| Crystal | Case | Functional | Average Be–As bond length (4 bonds of the defect Be, 64-site supercell, single k-point) [Å] |
|---|---|---|---|
| zinc-blende gallium arsenide | Be at the Ga position, -1 charge state, T$_{d}$ symmetry | PBEsol at r²SCAN's lattice | 2.284 |